{"formula": "In2 Se4 Sr1(010) surface", "sg": "Fddd", "xc": "r²SCAN", "surface formation energy [J/m²]": 0.40}
{"formula": "In1 Pd3 Sr2(01-15) surface", "sg": "R-3m", "xc": "r²SCAN", "E_vac − E_F [eV]": 2.95}
{"formula": "antiperovskite Er3TlC", "xc": "r²SCAN", "crystallographic density D_x [g/cm³]": 10.56, "energy relative to competing phases [meV/atom]": -164, "total density of states (TDOS) at E_F [per eV per atom]": 0.05}
{"formula": "Ca1 Cu2 S1 Si1 Te3", "sg": "Cm", "xc": "an independent-particle absorption spectrum (r2SCAN, shifted to HSE06's gap)", "theoretical optical absorption edge minus bandgap [eV]": 0.71, "double refraction for 589 nm light": 0.092, "index of refraction at 589 nm": 3.19}
{"formula": "O4 Pb1 U1", "sg": "Pbcm", "xc": "r²SCAN", "crystallographic density D_x [g/cm³]": 9.20, "energy relative to competing phases [meV/atom]": -54, "energy of cohesion [eV/atom]": 5.95}
{"formula": "Ti5Sn2", "sg": "C2/m", "case": "(112) surface", "xc": "r²SCAN", "surface formation energy [J/m²]": 1.38}
{"formula": "Ge1 H2 La2", "sg": "I4/mmm", "xc": "Boltzmann equation in r2SCAN", "off-diagonal share of the lattice thermal conductivity at room temperature from r2SCAN Boltzmann transport [%]": 2.91, "mean relative phonon linewidth at room temperature (BTE, r2SCAN) [%]": 2.36}
{"formula": "312 MAX phase Ti3SnC2", "xc": "the Boltzmann equation for a metal (r2SCAN, scaled by Ziman's formula, with PBEsol's spin-orbit correction)", "phonon-limited resistivity at 77 K from the Ziman formula (r2SCAN, including any spin-orbit correction) [uOhm cm]": 1.32}
{"formula": "In1 Li1 S2(100) surface", "sg": "Pna21", "xc": "r2SCAN+rVV10", "surface formation energy [J/m²]": 0.68}
{"formula": "Li1 Mg6(21-31) surface", "sg": "R-3", "xc": "r²SCAN", "E_vac − E_F [eV]": 3.85}
{"formula": "Pt7 Sb2 Tm1", "sg": "I4/mmm", "xc": "r²SCAN", "crystallographic density D_x [g/cm³]": 16.13, "energy relative to competing phases [meV/atom]": 12, "total density of states (TDOS) at E_F [per eV per atom]": 0.27}
{"formula": "NiVTe2", "sg": "P-3m1", "xc": "r²SCAN", "remark": "the magnetic order is undecided", "maximum local magnetic moment [μ_B]": 2.43, "magnetization [T]": 0.00, "Fermi-level spin polarization magnitude [%]": 0.00}